{"compound": "a free-standing (10-10) film of 5 cation layers cut from hexagonal (P-3m1) La2O3", "system": "indexed on a 3.9 × 3.9 × 6.1 Å cell, bare", "method": "r²SCAN+rVV10", "remark": "not checked against measurements", "surface energy (mean of both faces) [J m⁻²]": 1.65, "relative energy vs. bulk hexagonal P-3m1 phase [meV per cation]": 492.1, "abs(E_vac(top face) − E_vac(bottom face)) [eV]": 0.03}
{"compound": "reaction Si(CH3)3(OCH(CH2N(CH3)2)(CH3))* → dmap* + Si(CH3)3* on Cu(111)", "system": "dmap: 1-dimethylamino-2-propoxide", "method": "harmonic transition-state theory on RPBE//rev-vdW-DF2", "remark": "the reactant is unbound in this method, so this means little", "200 °C forward rate constant, log10(k/s⁻¹)": -14.8, "300 °C forward rate constant, log10(k/s⁻¹)": -10.3, "400 °C forward rate constant, log10(k/s⁻¹)": -7.1}
{"compound": "rutile GeO2", "space_group": "P42/mnm", "system": "Hg on Ge's site, charge +1, spin 1/2, about D2h symmetry, nucleus: O with 2 Ge at 1.87 to 1.94 Å and 1 Hg at 2.00 Å, 2.0 Å from the atom with the most spin, mean of 4 alike", "method": "HSE06 hybrid DFT", "oxygen-17 hyperfine interaction tensor eigenvalue closest to zero [MHz]": -2.94, "oxygen-17 hyperfine interaction tensor eigenvalue with the middle absolute value [MHz]": -3.23, "largest-magnitude principal value of the ¹⁷O hyperfine tensor [MHz]": -28.9, "core-polarisation term of the isotropic ¹⁷O HFCC [MHz]": 6.78}
{"compound": "reaction AlH(Cp)* → Al(Cp)* + H* on Al-terminated D023-ZrAl3(110)", "method": "optB88-vdW//rev-vdW-DF2", "remark": "this method puts whole depositions too far uphill", "surface reaction energy ΔE, each adsorbate in its own cell [eV]": 0.09}
{"compound": "single Se atom on freestanding graphene with a pore formed by removing one C₆ ring and replacing the 6 edge atoms with O", "method": "r²SCAN+rVV10", "remark": "r2SCAN+rVV10 missed the one such barrier measured", "E(TS) − E(sheet) − E(free atom) for passage through the sheet [eV]": 0.15}
{"compound": "aqueous cleavage of the Ti-O bond of TiF3-OSi(OH)3 (a cluster model of a silicate of Ti) by water", "system": "hydrolysis in pure water, 3 additional explicit water molecules", "method": "ωB97M-V/SMD//B3LYP-D4", "remark": "this method missed its lab check; the change with temperature is unreliable; rough, as its top isn't a saddle; the metal has fewer neighbors than in many solids, so may react far more easily than its film; the metal may hold too few waters; ωB97M-V's barriers on metals are below measured ones; forms with a further bridge, which can be much lower, were left out", "largest free energy barrier at 80 °C measured from the reactants or any preceding minimum [kJ/mol]": 39.2, "per-bond log10 TST rate (rate in s⁻¹) in water alone at T = 80 °C": 7.1, "largest free energy barrier at 160 °C measured from the reactants or any preceding minimum [kJ/mol]": 38.7, "per-bond log10 TST rate (rate in s⁻¹) in water alone at T = 160 °C": 8.3}
{"compound": "OH-terminated α-Al2O3(0001) with 15.3 bridging OH nm⁻²", "system": "band of the antisymmetric deformation of CH3 bonded to O (mixed with the umbrella of CH3 bonded to O; 4 modes per cell) at the reacting site after the step O-H* + SiPh(OMe)3 → O-SiPh(OMe)2* + MeOH, in-plane cell area of 1.4 nm²", "method": "rev-vdW-DF2", "remark": "such values missed their lab check in r2SCAN+rVV10; the product may have lower forms", "intensity-weighted mean harmonic frequency [cm^-1]": 1444}
{"compound": "wurtzite GaN with Fe on 16.7% of the cation sites", "system": "stress-free, one quasi-random Ga40Fe8N48 cell", "method": "r2SCAN meta-GGA", "remark": "not checked against measurements; an electronic state is unsure", "static k value perpendicular to the c-axis at fixed strain": 10.56, "clamped static relative permittivity along the c axis": 11.79}
{"compound": "cyclo[C(CH2O)CHCHCHCH] adsorbed on Ir(100)", "method": "RPBE//rev-vdW-DF2", "remark": "the same calculation in rev-vdW-DF2 missed its lab check", "formation energy relative to H2O(g), CH4(g) and H2(g) [eV]": 6.78}
{"compound": "O adatom on Rh(100)", "system": "O at its most stable site, 1.7 atoms/nm²", "method": "rev-vdW-DF2", "ν_min(O) (lowest of 3 modes, fixed host) [cm^-1]": 179, "intermediate frequency among the three frozen-host vibrational modes of the oxygen atom [cm^-1]": 184, "highest of three vibrational eigenfrequencies with only the O atom free to move [cm^-1]": 376}
{"compound": "amorphous multicomponent oxide with In, Ga and Zn cations in a mole ratio of 2:1:3", "system": "O atom (bonded to 3 In and 1 Zn at 2.09 to 2.32 Å), quenched sample no. 6, free of defects", "method": "LAK on r²SCAN geometries", "remark": "such values missed their lab check; a learned potential made the glass", "¹⁷O quadrupolar coupling constant C_Q [MHz]": -2.54}
{"compound": "β-Si3N4(0001) with 6.0 OH and 6.0 NH per nm²", "system": "reaction O-H* + WF6 → O-WF5* + HF (first ligand exchange), 1.50 nm² cell", "method": "rev-vdW-DF2//r²SCAN+rVV10", "remark": "r2SCAN+rVV10 missed its lab check on barriers; a lower path may exist", "ΔETS (vs. separated reactants) [eV]": 0.68, "transition-state energy relative to the adsorbed products [eV]": 0.83}
{"compound": "(001)-oriented polar orthorhombic HfO2 (space group Pca2_1) between short-circuited (110)-oriented tungsten electrodes", "system": "8 cation planes thick, bcc W strained to fit the film, abrupt single-domain model, polarization counted from cubic fluorite, with 1/2 O added for each outermost cation at its top interface, polarized away from the top interface, planes counted from the interface that the polarization points away from", "method": "r²SCAN+rVV10", "remark": "not checked against measurements", "out-of-plane polar off-centering of cations relative to anions in cation plane 1 [angstrom]": 0.30, "out-of-plane polar off-centering of cations relative to anions in cation plane 2 [angstrom]": 0.29, "out-of-plane polar off-centering of cations relative to anions in cation plane 3 [angstrom]": 0.30, "out-of-plane polar off-centering of cations relative to anions in cation plane 4 [angstrom]": 0.30, "out-of-plane polar off-centering of cations relative to anions in cation plane 5 [angstrom]": 0.30, "out-of-plane polar off-centering of cations relative to anions in cation plane 6 [angstrom]": 0.31}
{"compound": "amorphous In-Ga-Zn oxide (In:Ga:Zn = 3:1:1)", "system": "O atom (bonded to 4 In; 2.62 Å from the defect) at interstitial H (charge +1; as a hydroxyl; nearest metals In at 2.6 Å, Ga at 2.7 Å, In at 2.7 Å, In at 2.9 Å and In at 3.0 Å)", "method": "r2SCAN meta-GGA", "remark": "such values missed their lab check; a learned potential made the glass", "¹⁷O quadrupolar coupling constant C_Q [MHz]": -3.29, "ηQ": 0.65}
{"compound": "Ni(CH2CHCH2)2 on nickel-terminated δ-Ni2Si(100) (axes b < a < c) with a pre-existing N(CH3)2 coverage of 2.9 per nm²", "system": "in-plane cell area 1.05 nm²", "method": "rev-vdW-DF2", "remark": "this method missed its lab check on clean surfaces; the layer rearranges into a higher form than its reference, and a lower one may exist; an adsorbed state may be short-lived", "adsorbate binding energy (negative = attractive) [eV]": -1.48}
{"compound": "a-Ga-Zn-O (cation ratio Ga:Zn = 1:1)", "system": "O atom (bonded to 2 Ga and 1 Zn; 3.57 Å from the defect) at an O vacancy (charge 0; the missing O was bonded to 1 Ga and 2 Zn; nearest metals Zn at 1.4 Å, Ga at 1.7 Å, Zn at 1.9 Å, Ga at 3.1 Å and Ga at 3.4 Å)", "method": "r2SCAN meta-GGA", "remark": "such values missed their lab check; a learned potential made the glass", "¹⁷O quadrupolar coupling constant C_Q [MHz]": 4.26, "ηQ": 0.52}
{"compound": "Br/Al(110) at a coverage of 4.4 atoms/nm²", "system": "recoil ejection of AlBr from the surface, kick along the outward normal to the group AlBr as a whole with ligands that it shared with its neighbours, which has 7 Al-Al and 1 Br-Al bonds to the surface and whose Al lies 2.40 Å below the highest atom, 0.90 nm² cell at 0 K", "method": "RPBE on r²SCAN geometries", "remark": "the same calculation in r2SCAN missed its lab check on differences between elements' cohesive energies", "neutral AlBr removal energy at frozen geometry [eV]": 1.84}
{"compound": "amorphous In-Zn oxide (In:Zn = 1:5)", "system": "O atom (bonded to 4 Zn; 3.29 Å from the defect) at an O vacancy with one H 3.5 Å away (charge -1; as H on metal; the missing O was bonded to 1 In and 3 Zn; the metals nearest to the vacant site are In at 1.6 Å, Zn at 1.9 Å, Zn at 2.6 Å, Zn at 2.6 Å and Zn at 3.0 Å)", "method": "r2SCAN meta-GGA", "remark": "not checked against measurements; a learned potential made the glass; metals trap two of the electrons, and in HSE06 such forms are almost never as stable as charge +1; includes a lasting rearrangement of the glass; without the cell's charged background, about 0.2 eV higher per unit of positive charge; with the core hole its sign may differ", "initial-state chemical shift of the O 1s binding energy from its mean in the defect-free film [eV]": 0.35, "initial-state contribution to the O 1s binding energy shift, referenced to the same atom with no defect present [eV]": -0.01}
{"compound": "a-In-Ga-O (cation ratio In:Ga = 1:5)", "system": "O atom (bonded to 3 Ga; 3.14 Å from the defect) at an O vacancy with two H 4.0 and 5.8 Å away (charge +2; as one H on metal and a hydroxyl; the missing O was bonded to 3 Ga; the metals nearest to the vacant site are Ga at 2.1 Å, Ga at 2.2 Å, Ga at 2.6 Å, Ga at 2.8 Å and Ga at 3.0 Å)", "method": "HSE06 on r²SCAN geometries", "remark": "such values missed their lab check; a learned potential made the glass; includes a lasting rearrangement of the glass", "¹⁷O quadrupolar coupling constant C_Q [MHz]": 5.16}
{"compound": "α-Ge", "system": "substitutional bismuth atom next to fluorine at an interstitial site, at the measured lattice, charge 0, C3v symmetry, local vibrational mode: the only one, mainly a stretch of Ge-F", "method": "r2SCAN meta-GGA", "remark": "the cell may be too small; may depend on the cell's size and k-points", "harm. freq. [cm^-1]": 363}
{"compound": "an As vacancy near the interface of pseudomorphic In0.5Al0.5As on In0.5Ga0.5As(001)", "system": "2.2 Å into the In0.5Al0.5As from interface 1, at a site bonded to 2 Al + 2 In", "method": "HISS", "remark": "one site in one model; one charge is only metastable; the defect moves or rebonds away from this site; not converged with the cell's size; the same calculation in HSE06 missed its lab check", "ε(-1/-3) − E_VBM, In0.5Ga0.5As [eV]": 1.37}
{"compound": "gaseous La(NH2)(NEtMe)2", "system": "name: amidobis(ethylmethylamido)lanthanum", "method": "G0W0@ωB97X-D3(BJ)//ωB97X-D3(BJ)", "remark": "not checked against measurements", "electron binding energy of occupied level 1, numbered downward from the highest with degenerate levels taken together [eV]": 7.3, "electron binding energy of occupied level 2, numbered downward from the highest with degenerate levels taken together [eV]": 7.7, "electron binding energy of occupied level 3, numbered downward from the highest with degenerate levels taken together [eV]": 8.4, "electron binding energy of occupied level 4, numbered downward from the highest with degenerate levels taken together [eV]": 9.6, "electron binding energy of occupied level 5, numbered downward from the highest with degenerate levels taken together [eV]": 9.9, "electron binding energy of occupied level 6, numbered downward from the highest with degenerate levels taken together [eV]": 10.9}
{"compound": "(001)-oriented polar orthorhombic Hf0.5Zr0.5O2 (space group Pca2_1) between short-circuited (110)-oriented molybdenum electrodes", "system": "film of 8 cation layers, cation-ordered alloy, lattice-matched bcc Mo, sharp interfaces and a single domain, cubic fluorite as the P = 0 reference, upward polarization, one extra H atom between bottom-counted cation planes 7 and 8, areal density (1/79) Å⁻², no net charge in the cell, plane numbering starting at the interface P points away from", "method": "r²SCAN+rVV10", "remark": "not checked against measurements", "out-of-plane polar off-centering of cations relative to anions in cation plane 2 [angstrom]": 0.29, "out-of-plane polar off-centering of cations relative to anions in cation plane 3 [angstrom]": 0.30, "out-of-plane polar off-centering of cations relative to anions in cation plane 4 [angstrom]": 0.30, "out-of-plane polar off-centering of cations relative to anions in cation plane 5 [angstrom]": 0.31, "out-of-plane polar off-centering of cations relative to anions in cation plane 6 [angstrom]": 0.31, "out-of-plane polar off-centering of cations relative to anions in cation plane 7 [angstrom]": 0.25}
{"compound": "H2O(ad) → OH(ad) + H(ad) on Cp/Mo(321) (Cp precoverage 2.4 × 10¹⁴ cm⁻²)", "system": "in-plane cell area 1.67 nm²", "method": "harmonic transition-state theory on RPBE//rev-vdW-DF2", "remark": "the layer has a lower arrangement that the search missed", "200 °C forward rate constant, log10(k/s⁻¹)": 10.3, "300 °C forward rate constant, log10(k/s⁻¹)": 10.8, "400 °C forward rate constant, log10(k/s⁻¹)": 11.1}